{"compound": "a-InGaZnO (In:Ga:Zn = 2:2:1)", "system": "O atom (bonded to 2 In and 1 Zn at 1.93 to 2.09 Å), defect-free, quenched sample 3", "method": "HSE06 on r2SCAN geometries", "remark": "such values missed their lab check; a learned potential made the glass", "¹⁷O quadrupolar coupling constant C_Q [MHz]": 5.97}
{"compound": "amorphous InGaZnO4 of low density (4.75 g/cm³)", "system": "In atom (with a share of the trapped electrons; neighbours O at 2.13 and 2.42 Å; nearest metal Zn at 3.34 Å; 2.55 Å from the defect) at interstitial H (charge -1; as a hydroxyl; nearest metals Zn at 2.4 Å, In at 2.6 Å, In at 2.6 Å, In at 2.9 Å and Zn at 3.2 Å)", "method": "LAK ΔSCF on r2SCAN geometries", "remark": "not checked against measurements; a learned potential made the glass; it may ionize in a larger cell; metals trap two of the electrons, and in HSE06 such forms are almost never as stable as charge +1; without the cell's charged background, about 0.2 eV higher per unit of positive charge", "In 3d core-level binding energy shift relative to the In average in the defect-free film [eV]": -0.48}
{"compound": "α-cristobalite SiO2(101) slab with single (Q3) silanols at a coverage of 4.9 nm⁻²", "system": "C atom (in C4H13N2OSn; bonded to 3 H and N; one of 4 alike) of the adsorbed product of the step O-Sn(NMe2)3* + H2O → O-Sn(NMe2)2(OH)* + HNMe2 (earlier: Sn(NMe2)4 binds at O-H and loses NMe2 as HNMe2), coverage 0.61 per nm²", "method": "PBEsol ΔSCF on r2SCAN+rVV10 geometries", "remark": "not checked against measurements; the product may have lower forms", "C 1s binding energy shift with respect to C bound to 3 H and one N in gas-phase TDMASn [eV]": 0.23}
{"compound": "iron–nickel neutral-atom pair in isolation", "system": "lowest electronic state found, relative to the separate atoms", "method": "scalar-relativistic ωB97M-V", "remark": "not checked against measurements", "interatomic potential energy U(r) at r = 0.6 Å [eV]": 594.1, "interatomic potential energy U(r) at r = 0.7 Å [eV]": 327.4, "interatomic potential energy U(r) at r = 0.8 Å [eV]": 190.0, "interatomic potential energy U(r) at r = 0.9 Å [eV]": 112.8, "interatomic potential energy U(r) at r = 1 Å [eV]": 67.61, "interatomic potential energy U(r) at r = 1.1 Å [eV]": 40.69}
{"compound": "V2IrB2", "space_group": "Pnnm", "system": "r2SCAN structure, axes c < a < b", "method": "r2SCAN + SOC", "resistivity–mean free path product for transport along a, constant-λ approximation [×10⁻¹⁶ Ω m²]": 23.4, "resistivity–mean free path product for transport along b, constant-λ approximation [×10⁻¹⁶ Ω m²]": 17.6, "ρ₀λ product along c (constant mean free path approximation) [×10⁻¹⁶ Ω m²]": 10.1, "resistivity-mean free path product ρλ in the constant-λ approximation (from the orientationally averaged conductivity) [×10⁻¹⁶ Ω m²]": 15.1}
{"compound": "the gas-phase reaction SnH2(NMe2)2 → SnH(NMe2)2 + H", "method": "r2SCAN-D4//PBE0-D3(BJ)", "BDE at 298 K [kJ/mol]": 264.7}
{"compound": "C solute at the Σ9 (221)[1-10] STGB in fcc Cu", "system": "interstitial, 1.3 solute atoms per nm²", "method": "r2SCAN", "min. C-Cu interatomic distance, d_min [Å]": 1.98, "q_Bader(C solute) [e]": -1.01, "grain boundary expansion relative to the clean boundary, measured along the boundary normal [Å]": 0.05}
{"compound": "atomic H adsorbed on Si-terminated CoSi2(111) precovered with 1.3 Co(Cp) per nm²", "system": "1.49 nm² cell", "method": "RPBE//rev-vdW-DF2", "remark": "the same calculation in rev-vdW-DF2 missed its lab check on clean surfaces; the clean surface's cell may differ in width", "weakening of adsorption relative to the clean surface (positive if weaker) [eV]": 0.09}
{"compound": "elementary step Ta(NH2)F3* → Ta(NH2)F2* + F* on the N-terminated (10-11) surface of ε-phase TaN", "method": "optB88-vdW//rev-vdW-DF2", "remark": "the same calculation in rev-vdW-DF2 missed its lab check", "activation energy from the adsorbed reactant [eV]": 0.62}
{"compound": "zinc-blende Si0.5Ge0.5", "system": "H_i center, an ordered alloy, in the lowest form on its migration path", "method": "HSE06", "remark": "not checked against measurements", "lowest principal elastic dipole moment at charge -1 and E_F = E_v (positive sign: defect expands the lattice) [eV]": -0.4, "intermediate principal double-force moment of the defect (elastic dipole, positive = expansive), charge -1, Fermi level at the top of the valence band [eV]": 1.4, "largest elastic dipole eigenvalue at charge -1, Fermi energy at the valence-band maximum (positive if the lattice expands) [eV]": 1.4}
{"compound": "wurtzite GaN co-doped with Sr (12.5% of cation sites) and Sn (12.5% of cation sites)", "system": "stress-free, one quasi-random Ga36Sr6Sn6N48 cell", "method": "PBEsol", "remark": "not checked against measurements", "unit-cell dimension a [Å]": 3.323, "unit-cell parameter c [Å]": 5.354}
{"compound": "a 5-layer stack of WSe2 in AbA BcB CaC AbA BcB stacking", "system": "sites lettered from the bottom, anions in capitals", "method": "rev-vdW-DF2 with spin-orbit coupling", "remark": "not checked against measurements", "electrostatic potential offset of layer 2 relative to layer 1 (averaged over each layer's atoms, layers labelled from the bottom) [mV]": -42.3, "electrostatic potential offset of layer 3 relative to layer 2 (averaged over each layer's atoms, layers labelled from the bottom) [mV]": -52.8, "electrostatic potential offset of layer 4 relative to layer 3 (averaged over each layer's atoms, layers labelled from the bottom) [mV]": -53.1, "electrostatic potential offset of layer 5 relative to layer 4 (averaged over each layer's atoms, layers labelled from the bottom) [mV]": -61.3}
{"compound": "Hf0.5Zr0.5O2:Mg (3.12 cat%) in the monoclinic P21/c phase with compensating V_O on 1.56% of sites", "system": "clamped to the polar phase's (001) plane at -2% biaxial strain, in its own lowest orientation, one quasi-random Zr16Hf15MgO63 cell", "method": "PBEsol", "remark": "not checked against measurements", "shortest cell edge in the pseudocubic setting [Å]": 4.932, "intermediate pseudocubic lattice parameter [Å]": 5.129, "longest pseudocubic lattice parameter [Å]": 5.359}
{"compound": "WSi2 (tungsten disilicide)", "space_group": "I4/mmm", "system": "Ti in solid solution, rich limits set by the pure elements or spontaneous vacancies, ignoring other compounds", "method": "RPBE on r2SCAN geometries", "remark": "not checked against measurements; may not be converged with the cell's size; this route is in doubt", "W-rich equilibrium activation enthalpy of interstitial diffusion, with its most stable site as the zero of energy [eV]": 7.74, "Si-rich equilibrium activation enthalpy of interstitial diffusion, with its most stable site as the zero of energy [eV]": 8.65}
{"compound": "gas-phase dissociation TaCl4(acac)⁻ → TaCl4⁻ + acac", "system": "acac: acetylacetonato", "method": "ωB97M-V//ωB97X-D3(BJ)", "remark": "not checked against measurements; a ground state's spin is unsure", "dissociation energy at 0 K [eV]": 4.56}
{"compound": "alpha-alumina", "space_group": "R-3c", "system": "Ti_i center", "method": "DD-RSH-CAM", "remark": "a lower state may be missing; the guest may have taken a host atom's site; a further charge may be stable; this method missed its lab check", "maximum stable charge state [e]": 4}
{"compound": "Al on the Si site at the (131) twin boundary in C54 TiSi2", "system": "substituting on the most open Si site, one solute atom per 0.73 nm², with a the shortest axis and c the longest", "method": "r2SCAN", "remark": "not checked against measurements", "E_seg relative to a substitutional site in bulk TiSi2 (negative if bound) [eV]": -0.21}
{"compound": "Ca5Hg3", "space_group": "I4/mcm", "system": "r2SCAN structure", "method": "LAK", "average carrier speed at the Fermi level [×10⁵ m/s]": 4.12}
{"compound": "dipolar dissociation (DD) of an isolated SiF3(O2CH) molecule by electron impact to give SiF3⁻ and isomerized O2CH⁺", "method": "CCSD(T)//ωB97X-D3(BJ)", "remark": "not checked against measurements", "thermochemical reaction threshold ΔE(0 K) [eV]": 10.63}
{"compound": "gaseous BMe2", "system": "name: dimethylboron", "method": "binary-encounter-Bethe (BEB) theory on Hartree-Fock orbitals with an ωB97M-V threshold", "remark": "not checked against measurements", "k_ion (Maxwellian electrons, k_BT = 2 eV) [m³/s]": 5.2e-16, "k_ion (Maxwellian electrons, k_BT = 3 eV) [m³/s]": 2.7e-15, "k_ion (Maxwellian electrons, k_BT = 5 eV) [m³/s]": 1.3e-14, "k_ion (Maxwellian electrons, k_BT = 10 eV) [m³/s]": 6e-14}
{"compound": "theta-dinickel silicide", "space_group": "P6_3/mmc", "system": "r2SCAN structure", "method": "HSE06 + Boltzmann transport with a constant mean free path", "remark": "the same calculation in r2SCAN missed its lab check; the lattice has imaginary phonons at 295 K in one or more functionals", "ordinary Hall coefficient R_0 at 295 K in a weak field parallel to a (negative for electron-like carriers) [×10⁻¹⁰ m³/C]": 0.643, "normal Hall coefficient at 295 K in a weak magnetic field parallel to c (negative for n-type conduction) [×10⁻¹⁰ m³/C]": 1.32, "ordinary R_H at 295 K (low-field limit, directional average, negative if electron-like) [×10⁻¹⁰ m³/C]": 0.868}
{"compound": "carbon–vanadium neutral-atom pair in isolation", "system": "lowest electronic state found", "method": "scalar-relativistic r2SCAN", "HOMO energy at 0.8 Å [eV]": -2.10, "HOMO energy at 0.9 Å [eV]": -1.70, "HOMO energy at 1 Å [eV]": -2.81, "HOMO energy at 1.1 Å [eV]": -2.73, "HOMO energy at 1.2 Å [eV]": -2.97, "HOMO energy at 1.3 Å [eV]": -3.36}
{"compound": "gas-phase dissociative electron attachment e⁻ + BMe2(OSiH3) → BMe(OSiH3) + CH3⁻", "method": "PBE0-D3(BJ)//ωB97X-D3(BJ)", "remark": "not checked against measurements", "thermochemical reaction threshold ΔE(0 K) [eV]": 4.31}
{"compound": "gas-phase reaction HfCl3(NHiPr) → HfCl3 + NHiPr", "method": "a collision-limit estimate on CCSD(T)//PBE0-D3(BJ)", "remark": "not checked against measurements", "upper bound on log10(k∞/s⁻¹) at 200 °C": -28.5, "upper bound on log10(k∞/s⁻¹) at 300 °C": -20.0, "upper bound on log10(k∞/s⁻¹) at 400 °C": -14.1}